First-principles data

W₂TiSi₂C₅ (P3m1, No. 156), Al_Si (site 2 of 2), 1 out of 8
functional: hybrid DFT (HSE06)
DOS near E_F (about ±0.4 eV): 0.255 states/eV per atom

MgRuFeP₂ (I4̄m2, No. 119)
functional: LAK
DOS near E_F (about ±0.4 eV): 0.503 states/eV per atom

Sc₉ZrAl₂ (P4/mmm, No. 123), Cd_Al, 1 out of 4
functional: hybrid DFT (HSE06)
DOS near E_F (about ±0.4 eV): 0.916 states/eV per atom

PdAu₂Al₆ (C2/m, No. 12)
functional: DFT (LDA)
DOS near E_F (about ±0.4 eV): 0.329 states/eV per atom

HfTi₅AlC₃ (R3m, No. 160), neutral Al_C (site 1 of 3), 40 atoms/cell
functional: DFT (r2SCAN)
DOS near E_F (about ±0.4 eV): 0.525 states/eV per atom

MoPd₆Al (P4/mmm, No. 123)
functional: hybrid DFT (HSE06)
DOS near E_F (about ±0.4 eV): 0.312 states/eV per atom
spin polarisation of the electronic states near the Fermi level: 51.45 %
largest single-site spin moment (m_max): 1.419 Bohr magnetons

modified-fluorite ruthenium dioxide, Y_Ru, 1 out of 8
functional: DFT-PBEsol
DOS near E_F (about ±0.4 eV): 0.590 states/eV per atom

Sr2CaPdAl3Ge2 (Amm2)
functional: DFT (LDA)
DOS near E_F (about ±0.4 eV): 0.407 states/eV per atom
Ca₃PdAl₃Ge₂–Sr₃PdAl₃Ge₂ mixing energy (P6̄2m endmembers as reference): 4.471 meV per atom

Ga5N4P (R3m)
functional: DFT (r2SCAN)
DOS near E_F (about ±0.4 eV): 0.046 states/eV per atom

CaPtSn (P31m), neutral Pt vacancy (next to 6 Ca and 3 Sn), 27-atom cell
functional: DFT (r2SCAN)
DOS near E_F (about ±0.4 eV): 0.447 states/eV per atom

2H-niobium disulfide, Mg_Nb, 1 out of 8
functional: hybrid DFT (HSE06)
remark: doubtful: a missing or small moment may come from starting with too little spin, or none
DOS near E_F (about ±0.4 eV): 0.445 states/eV per atom

VIr₆Rh (P4/mmm, No. 123), neutral Hᵢ, 32 atoms/cell
functional: hybrid DFT (HSE06)
DOS near E_F (about ±0.4 eV): 0.659 states/eV per atom

La6NSe3S2 (C2/m)
functional: DFT (r2SCAN)
DOS near E_F (about ±0.4 eV): 0.419 states/eV per atom

HfTaSe₂Te₂ (Cm, No. 8), Cr_Ta, 16.7% Cr-doped
functional: rVV10
DOS near E_F (about ±0.4 eV): 0.439 states/eV per atom
spin polarisation of the electronic states near the Fermi level: -0.10 %
total spin moment per cell: 2.725 Bohr magnetons
largest single-site spin moment (m_max): 2.804 Bohr magnetons

TiMo₂Ge₆ (C222, No. 21), Al_Ge (next to 5 Ge, 2 Mo and 3 Ti), 1 out of 24
functional: vdW-DF2
DOS near E_F (about ±0.4 eV): 0.417 states/eV per atom

WMoIr₃Co₃ (P6̄m2, No. 187), neutral V_Ir, 24 atoms/cell
functional: hybrid DFT (HSE06)
DOS near E_F (about ±0.4 eV): 0.408 states/eV per atom
spin polarisation of the electronic states near the Fermi level: 6.36 %
largest single-site spin moment (m_max): 1.962 Bohr magnetons